First-principles data

Compound, Space group, Case, Theory, Result, lab value
tetragonal SrMg2InGe, I4mm, "Ca atom occupying a Mg lattice site (CaMg), 1 in 10", r2SCAN meta-GGA, unit-cell parameter a 4.611 Å; c 12.33 Å; ⟨d⟩ from the doped site to its 8 NNs 3.136 Å; volume change per atom 2.796 %, -
trigonal ordered PtS0.2Se0.8Te, P3m1, "P atom occupying a Se lattice site (PSe) (site 4 of 4), 1 in 12", r2SCAN+D3(BJ), unit-cell parameter a 3.878 Å; c 25.48 Å; ⟨d⟩ from the doped site to its 3 NNs 2.447 Å; volume change per atom -0.864 %, -
orthorhombic Ba4GeP, Fddd, "Ga atom occupying a Ge lattice site (GaGe), 1 in 4", DFT (PBEsol), unit-cell parameter a 10.91 Å; lattice constant b 10.92 Å; c 15.44 Å; ⟨d⟩ from the doped site to its 8 NNs 3.394 Å; volume change per atom 0.360 %, -
sodalite-type Ca4Al6O13, -, -, DFT (PBEsol), unit-cell parameter a 8.785 Å, "a = 8.86 Å (sodalite type, single crystal, X-ray diffraction)"
Bi2InS4I, C2/m, -, r2SCAN meta-GGA, unit-cell parameter a 12.72 Å; lattice constant b 3.955 Å; c 9.881 Å, -
monoclinic Zr5P2Se4, C2/m, -, r2SCAN+D3(BJ), unit-cell parameter a 6.380 Å; lattice constant b 3.683 Å; c 19.47 Å, -
orthorhombic WTi2O6, C222, "Sc atom occupying a W lattice site (ScW), 1 in 4", r2SCAN meta-GGA, unit-cell parameter a 5.684 Å; lattice constant b 10.16 Å; c 6.503 Å; ⟨d⟩ from the doped site to its 4 NNs 1.968 Å; volume change per atom -0.020 %, -
tetragonal ordered Rb0.5K0.5Br0.5I0.5, P4/mmm, "Te atom occupying an I lattice site (TeI), 1 in 8", r2SCAN meta-GGA, unit-cell parameter a 4.955 Å; c 7.114 Å; ⟨d⟩ from the doped site to its 6 NNs 3.540 Å; volume change per atom 0.279 %, -